First-principles data

AuCrF6 in R-3, at 300 K
functional: r2SCAN+U
lattice thermal conductivity along the a axis within a single 100 nm grain: 5.0 W/(m K)
κL along b in a single 100 nm grain: 5.0 W/(m K)
intragranular κ_lat along the c axis (grain size 100 nm): 6.7 W/(m K)

WTe2 in P-6m2, at 300 K
functional: r2SCAN+rVV10
third-order anharmonic force in classically sampled thermal configurations as a percent of the harmonic force: 14
four-phonon share of heat-carrying phonon scattering in per cent: 4
coherences' conductivity κC as a percentage of total lattice thermal conductivity: 0.00